Relaxed structures from a DFT study of CH2CH2I adsorbed on Ir(111) precovered with 1.9 (Cp) per nm²

They can include metastable forms and reference structures, such as a clean host or a free molecule. Learned potentials proposed many of the starting structures, and made any amorphous part.

A slab (C17H19IIr150), relaxed in rev-vdW-DF2 with the first 100 atoms held:
187
Lattice="13.643 0 0 -6.8215 11.8152 0 0 0 27.5" pbc="T T F"
Ir 1.364 0.788 6
Ir 4.093 0.788 6
Ir 6.821 0.788 6
Ir 9.55 0.788 6
Ir 12.279 0.788 6
Ir 0 3.151 6
Ir 2.729 3.151 6
Ir 5.457 3.151 6
Ir 8.186 3.151 6
Ir 10.914 3.151 6
Ir -1.364 5.514 6
Ir 1.364 5.514 6
Ir 4.093 5.514 6
Ir 6.822 5.514 6
Ir 9.55 5.514 6
Ir -2.729 7.877 6
Ir 0 7.877 6
Ir 2.729 7.877 6
Ir 5.457 7.877 6
Ir 8.186 7.877 6
Ir -4.093 10.24 6
Ir -1.364 10.24 6
Ir 1.364 10.24 6
Ir 4.093 10.24 6
Ir 6.822 10.24 6
Ir 0 0 8.228
Ir 2.729 0 8.228
Ir 5.457 0 8.228
Ir 8.186 0 8.228
Ir 10.914 0 8.228
Ir -1.364 2.363 8.228
Ir 1.364 2.363 8.228
Ir 4.093 2.363 8.228
Ir 6.822 2.363 8.228
Ir 9.55 2.363 8.228
Ir -2.729 4.726 8.228
Ir 0 4.726 8.228
Ir 2.729 4.726 8.228
Ir 5.457 4.726 8.228
Ir 8.186 4.726 8.228
Ir -4.093 7.089 8.228
Ir -1.364 7.089 8.228
Ir 1.364 7.089 8.228
Ir 4.093 7.089 8.228
Ir 6.821 7.089 8.228
Ir -5.457 9.452 8.228
Ir -2.729 9.452 8.228
Ir 0 9.452 8.228
Ir 2.729 9.452 8.228
Ir 5.457 9.452 8.228
Ir 0 1.575 10.456
Ir 2.729 1.575 10.456
Ir 5.457 1.575 10.456
Ir 8.186 1.575 10.456
Ir 10.914 1.575 10.456
Ir -1.364 3.938 10.456
Ir 1.364 3.938 10.456
Ir 4.093 3.938 10.456
Ir 6.822 3.938 10.456
Ir 9.55 3.938 10.456
Ir -2.729 6.301 10.456
Ir 0 6.301 10.456
Ir 2.729 6.301 10.456
Ir 5.457 6.301 10.456
Ir 8.186 6.301 10.456
Ir -4.093 8.665 10.456
Ir -1.364 8.665 10.456
Ir 1.364 8.665 10.456
Ir 4.093 8.665 10.456
Ir 6.821 8.665 10.456
Ir -5.457 11.027 10.456
Ir -2.729 11.027 10.456
Ir 0 11.027 10.456
Ir 2.729 11.027 10.456
Ir 5.457 11.027 10.456
Ir 1.364 0.788 12.684
Ir 4.093 0.788 12.684
Ir 6.821 0.788 12.684
Ir 9.55 0.788 12.684
Ir 12.279 0.788 12.684
Ir 0 3.151 12.684
Ir 2.729 3.151 12.684
Ir 5.457 3.151 12.684
Ir 8.186 3.151 12.684
Ir 10.914 3.151 12.684
Ir -1.364 5.514 12.684
Ir 1.364 5.514 12.684
Ir 4.093 5.514 12.684
Ir 6.822 5.514 12.684
Ir 9.55 5.514 12.684
Ir -2.729 7.877 12.684
Ir 0 7.877 12.684
Ir 2.729 7.877 12.684
Ir 5.457 7.877 12.684
Ir 8.186 7.877 12.684
Ir -4.093 10.24 12.684
Ir -1.364 10.24 12.684
Ir 1.364 10.24 12.684
Ir 4.093 10.24 12.684
Ir 6.822 10.24 12.684
Ir 2.726 0.001 14.925
Ir 5.463 0.007 14.926
Ir 1.378 2.354 14.893
Ir 4.098 2.363 14.912
Ir 6.807 2.351 14.901
Ir 9.551 2.374 14.929
Ir 12.267 2.352 14.907
Ir -0.002 4.73 14.896
Ir 2.745 4.719 14.913
Ir 5.448 4.718 14.901
Ir 8.187 4.723 14.902
Ir 10.9 4.723 14.904
Ir -4.088 7.101 14.895
Ir -1.365 7.113 14.904
Ir 1.359 7.106 14.905
Ir 4.094 7.087 14.879
Ir 6.819 7.104 14.909
Ir -2.729 9.445 14.929
Ir 2.714 9.443 14.908
Ir 5.473 9.447 14.904
Ir -5.458 9.456 14.911
Ir -0.003 9.451 14.913
Ir -6.798 11.804 14.907
Ir 1.356 11.813 14.896
Ir 4.092 11.813 14.9
Ir 6.843 3.952 17.038
Ir -0.005 6.264 17.044
Ir 8.183 6.277 17.041
Ir -2.728 11.027 17.03
Ir 2.754 11.029 17.045
Ir 5.438 11.033 17.038
Ir 0.006 1.598 17.058
Ir 2.704 1.593 17.143
Ir 8.18 1.576 17.062
Ir 10.92 1.575 17.138
Ir -1.351 3.951 17.068
Ir 1.329 3.956 17.05
Ir -2.737 6.291 17.063
Ir 2.745 6.313 17.062
Ir 5.436 6.312 17.067
Ir -4.098 8.636 17.141
Ir 4.09 8.643 17.062
Ir 0.022 11.041 17.141
Ir 9.542 3.965 17.239
Ir 5.473 1.577 17.278
Ir 4.079 3.984 17.277
Ir 1.405 8.65 17.282
Ir 6.785 8.634 17.28
Ir -1.375 8.651 17.274
Ir -5.469 11.046 17.279
C 3.209 1.901 19.192
C -4.615 8.921 19.192
C 0.035 10.451 19.192
C 4.589 1.323 19.268
C 5.56 2.385 19.312
C 3.413 3.381 19.275
C 4.819 3.677 19.316
C -0.715 8.17 19.309
C 0.774 8.169 19.315
C 7.645 8.355 19.275
C 6.683 9.424 19.315
C -1.153 9.541 19.267
C 1.217 9.537 19.277
C -4.807 10.405 19.269
C 7.431 10.714 19.312
C 9.445 4.091 19.363
H 9.397 5.175 19.589
H 4.773 0.337 19.694
H 8.493 3.65 19.702
H 2.64 4.04 19.674
H 5.246 4.583 19.747
H 1.345 7.348 19.748
H -1.288 7.353 19.75
H 7.46 7.358 19.676
H -2.1 9.872 19.693
H 2.172 9.877 19.679
H -4.046 11.057 19.696
I 10.847 1.379 19.79
H 2.437 1.473 19.846
H 6.551 2.289 19.76
H -3.857 8.469 19.846
H 5.687 9.339 19.75
H 0.048 11.332 19.848
H -6.63 11.617 19.759
H -2.073 3.954 19.882
C 10.588 3.551 20.171
H 10.438 3.594 21.261

A slab (C17H19IIr150), relaxed in rev-vdW-DF2 with the first 100 atoms held:
187
Lattice="13.643 0 0 -6.8215 11.8152 0 0 0 27.5" pbc="T T F"
Ir 1.364 0.788 6
Ir 4.093 0.788 6
Ir 6.821 0.788 6
Ir 9.55 0.788 6
Ir 12.279 0.788 6
Ir 0 3.151 6
Ir 2.729 3.151 6
Ir 5.457 3.151 6
Ir 8.186 3.151 6
Ir 10.914 3.151 6
Ir -1.364 5.514 6
Ir 1.364 5.514 6
Ir 4.093 5.514 6
Ir 6.822 5.514 6
Ir 9.55 5.514 6
Ir -2.729 7.877 6
Ir 0 7.877 6
Ir 2.729 7.877 6
Ir 5.457 7.877 6
Ir 8.186 7.877 6
Ir -4.093 10.24 6
Ir -1.364 10.24 6
Ir 1.364 10.24 6
Ir 4.093 10.24 6
Ir 6.822 10.24 6
Ir 0 0 8.228
Ir 2.729 0 8.228
Ir 5.457 0 8.228
Ir 8.186 0 8.228
Ir 10.914 0 8.228
Ir -1.364 2.363 8.228
Ir 1.364 2.363 8.228
Ir 4.093 2.363 8.228
Ir 6.822 2.363 8.228
Ir 9.55 2.363 8.228
Ir -2.729 4.726 8.228
Ir 0 4.726 8.228
Ir 2.729 4.726 8.228
Ir 5.457 4.726 8.228
Ir 8.186 4.726 8.228
Ir -4.093 7.089 8.228
Ir -1.364 7.089 8.228
Ir 1.364 7.089 8.228
Ir 4.093 7.089 8.228
Ir 6.821 7.089 8.228
Ir -5.457 9.452 8.228
Ir -2.729 9.452 8.228
Ir 0 9.452 8.228
Ir 2.729 9.452 8.228
Ir 5.457 9.452 8.228
Ir 0 1.575 10.456
Ir 2.729 1.575 10.456
Ir 5.457 1.575 10.456
Ir 8.186 1.575 10.456
Ir 10.914 1.575 10.456
Ir -1.364 3.938 10.456
Ir 1.364 3.938 10.456
Ir 4.093 3.938 10.456
Ir 6.822 3.938 10.456
Ir 9.55 3.938 10.456
Ir -2.729 6.301 10.456
Ir 0 6.301 10.456
Ir 2.729 6.301 10.456
Ir 5.457 6.301 10.456
Ir 8.186 6.301 10.456
Ir -4.093 8.665 10.456
Ir -1.364 8.665 10.456
Ir 1.364 8.665 10.456
Ir 4.093 8.665 10.456
Ir 6.821 8.665 10.456
Ir -5.457 11.027 10.456
Ir -2.729 11.027 10.456
Ir 0 11.027 10.456
Ir 2.729 11.027 10.456
Ir 5.457 11.027 10.456
Ir 1.364 0.788 12.684
Ir 4.093 0.788 12.684
Ir 6.821 0.788 12.684
Ir 9.55 0.788 12.684
Ir 12.279 0.788 12.684
Ir 0 3.151 12.684
Ir 2.729 3.151 12.684
Ir 5.457 3.151 12.684
Ir 8.186 3.151 12.684
Ir 10.914 3.151 12.684
Ir -1.364 5.514 12.684
Ir 1.364 5.514 12.684
Ir 4.093 5.514 12.684
Ir 6.822 5.514 12.684
Ir 9.55 5.514 12.684
Ir -2.729 7.877 12.684
Ir 0 7.877 12.684
Ir 2.729 7.877 12.684
Ir 5.457 7.877 12.684
Ir 8.186 7.877 12.684
Ir -4.093 10.24 12.684
Ir -1.364 10.24 12.684
Ir 1.364 10.24 12.684
Ir 4.093 10.24 12.684
Ir 6.822 10.24 12.684
Ir 2.734 0.003 14.901
Ir 5.46 0.002 14.908
Ir -1.36 2.364 14.887
Ir 1.365 2.378 14.914
Ir 4.107 2.37 14.927
Ir 6.805 2.354 14.902
Ir 9.55 2.357 14.893
Ir -2.724 4.746 14.918
Ir 0.005 4.71 14.928
Ir 2.728 4.73 14.912
Ir 5.447 4.723 14.897
Ir 8.2 4.716 14.919
Ir -4.086 7.091 14.9
Ir -1.365 7.09 14.905
Ir 1.383 7.08 14.904
Ir 4.084 7.092 14.928
Ir 6.823 7.105 14.911
Ir 2.737 9.445 14.895
Ir 5.463 9.45 14.913
Ir 8.169 9.444 14.901
Ir -2.725 9.462 14.893
Ir 0.01 9.467 14.907
Ir 1.352 11.805 14.905
Ir 4.109 11.808 14.91
Ir 6.812 11.807 14.9
Ir 2.7 1.555 17.038
Ir 8.195 1.581 17.038
Ir -0.011 6.327 17.038
Ir 5.495 6.284 17.04
Ir -1.357 8.648 17.041
Ir -5.435 11.041 17.042
Ir 2.718 11.032 17.045
Ir -0.007 1.577 17.068
Ir 10.911 1.553 17.069
Ir -1.353 3.945 17.092
Ir 4.113 3.946 17.142
Ir 9.506 3.948 17.104
Ir 6.821 3.952 17.068
Ir 8.189 6.3 17.071
Ir -4.087 8.664 17.054
Ir 1.373 8.672 17.061
Ir 4.08 8.678 17.142
Ir -2.755 11.009 17.145
Ir -2.728 6.346 17.214
Ir 5.458 1.587 17.271
Ir 1.34 3.916 17.289
Ir 2.727 6.324 17.279
Ir 6.848 8.645 17.284
Ir 0.025 10.999 17.278
Ir 5.451 11.06 17.276
C 3.598 4.223 19.193
C 4.593 8.97 19.196
C -2.227 11.281 19.19
C 4.788 0.947 19.266
C 6.192 1.255 19.312
C 2.216 3.65 19.277
C 1.25 4.716 19.32
C 3.399 5.702 19.27
C 1.994 6.007 19.317
C -2.581 6.529 19.349
C 5.975 8.395 19.277
C 6.942 9.46 19.313
C 4.793 10.45 19.276
C -0.846 10.712 19.271
C 6.199 10.751 19.311
C 0.117 11.781 19.315
I 10.805 3.418 19.428
H -3.02 7.529 19.537
H -1.514 6.579 19.621
H 4.015 1.592 19.682
H 2.023 2.657 19.688
H 4.171 6.349 19.685
H 6.169 7.403 19.691
H -0.662 9.713 19.671
H 4.023 11.111 19.678
H 6.623 11.658 19.742
H 6.612 2.16 19.753
H 4.372 3.797 19.845
H 0.259 4.625 19.767
H 1.573 6.912 19.758
H 3.821 8.542 19.849
H 7.935 9.372 19.755
H -2.995 10.839 19.839
H 1.112 11.697 19.754
H 9.251 5.558 20.104
C 10.344 5.553 20.204
H -2.967 5.492 21.251

A slab (C17H19IIr150), relaxed in rev-vdW-DF2 with the first 100 atoms held:
187
Lattice="13.643 0 0 -6.8215 11.8152 0 0 0 27.5" pbc="T T F"
Ir 1.364 0.788 6
Ir 4.093 0.788 6
Ir 6.821 0.788 6
Ir 9.55 0.788 6
Ir 12.279 0.788 6
Ir 0 3.151 6
Ir 2.729 3.151 6
Ir 5.457 3.151 6
Ir 8.186 3.151 6
Ir 10.914 3.151 6
Ir -1.364 5.514 6
Ir 1.364 5.514 6
Ir 4.093 5.514 6
Ir 6.822 5.514 6
Ir 9.55 5.514 6
Ir -2.729 7.877 6
Ir 0 7.877 6
Ir 2.729 7.877 6
Ir 5.457 7.877 6
Ir 8.186 7.877 6
Ir -4.093 10.24 6
Ir -1.364 10.24 6
Ir 1.364 10.24 6
Ir 4.093 10.24 6
Ir 6.822 10.24 6
Ir 0 0 8.228
Ir 2.729 0 8.228
Ir 5.457 0 8.228
Ir 8.186 0 8.228
Ir 10.914 0 8.228
Ir -1.364 2.363 8.228
Ir 1.364 2.363 8.228
Ir 4.093 2.363 8.228
Ir 6.822 2.363 8.228
Ir 9.55 2.363 8.228
Ir -2.729 4.726 8.228
Ir 0 4.726 8.228
Ir 2.729 4.726 8.228
Ir 5.457 4.726 8.228
Ir 8.186 4.726 8.228
Ir -4.093 7.089 8.228
Ir -1.364 7.089 8.228
Ir 1.364 7.089 8.228
Ir 4.093 7.089 8.228
Ir 6.821 7.089 8.228
Ir -5.457 9.452 8.228
Ir -2.729 9.452 8.228
Ir 0 9.452 8.228
Ir 2.729 9.452 8.228
Ir 5.457 9.452 8.228
Ir 0 1.575 10.456
Ir 2.729 1.575 10.456
Ir 5.457 1.575 10.456
Ir 8.186 1.575 10.456
Ir 10.914 1.575 10.456
Ir -1.364 3.938 10.456
Ir 1.364 3.938 10.456
Ir 4.093 3.938 10.456
Ir 6.822 3.938 10.456
Ir 9.55 3.938 10.456
Ir -2.729 6.301 10.456
Ir 0 6.301 10.456
Ir 2.729 6.301 10.456
Ir 5.457 6.301 10.456
Ir 8.186 6.301 10.456
Ir -4.093 8.665 10.456
Ir -1.364 8.665 10.456
Ir 1.364 8.665 10.456
Ir 4.093 8.665 10.456
Ir 6.821 8.665 10.456
Ir -5.457 11.027 10.456
Ir -2.729 11.027 10.456
Ir 0 11.027 10.456
Ir 2.729 11.027 10.456
Ir 5.457 11.027 10.456
Ir 1.364 0.788 12.684
Ir 4.093 0.788 12.684
Ir 6.821 0.788 12.684
Ir 9.55 0.788 12.684
Ir 12.279 0.788 12.684
Ir 0 3.151 12.684
Ir 2.729 3.151 12.684
Ir 5.457 3.151 12.684
Ir 8.186 3.151 12.684
Ir 10.914 3.151 12.684
Ir -1.364 5.514 12.684
Ir 1.364 5.514 12.684
Ir 4.093 5.514 12.684
Ir 6.822 5.514 12.684
Ir 9.55 5.514 12.684
Ir -2.729 7.877 12.684
Ir 0 7.877 12.684
Ir 2.729 7.877 12.684
Ir 5.457 7.877 12.684
Ir 8.186 7.877 12.684
Ir -4.093 10.24 12.684
Ir -1.364 10.24 12.684
Ir 1.364 10.24 12.684
Ir 4.093 10.24 12.684
Ir 6.822 10.24 12.684
Ir 1.379 2.363 14.906
Ir 4.079 2.37 14.916
Ir 6.824 2.362 14.879
Ir 9.559 2.373 14.924
Ir 12.273 2.354 14.906
Ir -0.002 4.731 14.899
Ir 2.725 4.713 14.907
Ir 5.438 4.717 14.919
Ir 8.191 4.727 14.895
Ir 10.904 4.725 14.905
Ir -4.087 7.098 14.897
Ir -1.366 7.107 14.904
Ir 1.361 7.104 14.907
Ir 4.095 7.087 14.879
Ir 6.82 7.102 14.905
Ir -2.731 9.441 14.928
Ir 2.715 9.441 14.91
Ir 5.474 9.445 14.903
Ir -5.459 9.455 14.914
Ir -0.003 9.45 14.909
Ir -6.798 11.805 14.904
Ir -1.367 11.806 14.895
Ir 1.362 11.809 14.895
Ir 4.094 11.812 14.9
Ir 2.715 0.012 14.953
Ir -0.015 1.58 17.047
Ir 5.508 1.57 17.048
Ir -0.003 6.269 17.04
Ir 8.186 6.271 17.041
Ir -2.711 11.041 17.037
Ir 2.753 11.029 17.044
Ir 5.438 11.028 17.04
Ir 8.171 1.583 17.067
Ir 10.922 1.573 17.134
Ir 6.838 3.932 17.053
Ir -1.351 3.951 17.061
Ir 1.342 3.956 17.131
Ir -2.735 6.289 17.065
Ir 2.748 6.329 17.051
Ir 5.451 6.3 17.069
Ir -4.094 8.632 17.138
Ir 4.091 8.645 17.062
Ir 0.009 11.059 17.147
Ir 9.54 3.959 17.243
Ir 2.748 1.562 17.277
Ir 4.134 3.974 17.28
Ir 6.786 8.621 17.274
Ir -1.373 8.655 17.275
Ir 1.404 8.656 17.283
Ir -5.465 11.027 17.282
C 1.857 3.673 19.182
C -4.614 8.909 19.19
C 0.029 10.469 19.193
C 3.484 1.915 19.31
C 2.074 2.196 19.267
C 4.209 3.216 19.315
C 3.227 4.264 19.268
C -0.726 8.19 19.312
C 0.764 8.186 19.317
C 7.654 8.323 19.268
C 6.674 9.375 19.313
C -1.16 9.562 19.267
C 1.21 9.553 19.275
C -4.831 10.39 19.272
C 7.401 10.673 19.313
C 9.439 4.077 19.367
H 9.36 5.158 19.598
H 1.31 1.539 19.683
H 8.5 3.603 19.697
H 3.398 5.27 19.656
H 7.481 7.318 19.657
H 5.679 9.271 19.749
H -2.106 9.905 19.684
H 2.166 9.891 19.678
H -4.081 11.052 19.708
H 3.926 1.029 19.769
I 10.917 1.403 19.791
H 5.198 3.321 19.763
H 1.073 4.108 19.815
H -1.302 7.375 19.755
H 1.333 7.368 19.761
H -3.852 8.467 19.847
H 0.033 11.358 19.837
H 6.96 11.562 19.767
H -2.075 3.997 19.88
C 10.598 3.568 20.172
H 10.449 3.604 21.262
